BaMgZn2Si2 (P-3m1) was studied in r²SCAN, where its Ba-5d N(EF) per eV per Ba atom equals 0.25, its Zn-3d N(EF) per eV per Zn atom equals 0.010 and its Si-3p N(EF) per eV per Si atom equals 0.24.
Within r²SCAN, Nb2NiSi2 (Immm) is found to have a Nb-4d N(EF) per eV per Nb atom of 0.43, a Ni-3d N(EF) per eV per Ni atom of 0.19 and a Si-3p N(EF) per eV per Si atom of 0.048.
Within r²SCAN, La4NiAg3 (P4/mmm) is found to have a La-5d N(EF) per eV per La atom of 1.16, a La-4f N(EF) per eV per La atom of 0.13, a Ni-3d N(EF) per eV per Ni atom of 0.55 and an Ag-4d N(EF) per eV per Ag atom of 0.076.
Y3Mg3CuAuGa (P-6) was studied in r²SCAN, where its Y-4d N(EF) per eV per Y atom equals 1.07, its Cu-3d N(EF) per eV per Cu atom equals 0.052, its Au-5d N(EF) per eV per Au atom equals 0.050, its Ga-4s N(EF) per eV per Ga atom equals 0.020 and its Ga-4p N(EF) per eV per Ga atom equals 0.53.